## Li2CrCl4 (C2/c)
TPSS results
remark: not the ground state
largest on-site spin moment: 3.687 μ_B

## Na2UF6 (P321)
PBEsol+SOC results
remark: doubtful: the moment doesn't fit the electron count, so bands are partly filled on this k-mesh
largest on-site spin moment: 1.570 μ_B
largest orbital moment magnitude on any atom: 2.868 μ_B

## BiGaSe3 (P-1), neutral Ga vacancy, 30-atom cell
DFT (r2SCAN) results
largest on-site spin moment: 0.195 μ_B

## BaMnP₂Se₈ (P3̄)
EV93 results
largest on-site spin moment: 3.107 μ_B

## YGaAl6N8 (P-42m), neutral N vacancy (next to 3 Al and 1 Y), 32-atom cell
r2SCAN+D3(BJ) results
largest on-site spin moment: 0.073 μ_B

## BeH2O2 (P212121), P substituting for O (site 2 of 2), 1 in 16
DFT-PBEsol results
remark: doubtful: the result may have an error that comes from the set-up or the analysis
largest on-site spin moment: 0.111 μ_B

## CuV₂F₁₂, nanosheet
LDA+U results
largest on-site spin moment: 0.772 μ_B

## MnNiS₄ (C2/m), nanosheet, layer number N = 1
MS-PBEl results
largest on-site spin moment: 2.946 μ_B

## (101)-oriented tetragonal rutile VO₂ surface, film 9.5 angstroms in thickness
hybrid DFT (HSE06) results
remark: doubtful: the cells may be in different spin or electronic states, so their differences needn't come from the stated change
largest on-site spin moment: 1.294 μ_B

## Ba₃Cu₂O₅, (010) thin film, thickness ≈ 8 Å, indices referred to the ordered cell, Ca substituted for the outermost Ba
DFT (r2SCAN) results
largest on-site spin moment: 0.275 μ_B

## Li₃VOF₅ (P1)
DFT-PBEsol results
largest on-site spin moment: 0.758 μ_B

## Fe3O4 (Cmcm)
hybrid DFT (HSE06) results
remark: not the ground state
largest on-site spin moment: 4.091 μ_B
experimental value: Fe3O4 (Fd-3m): ordered moment = 3.82 μB (for Fe, A site, polarized neutron diffraction)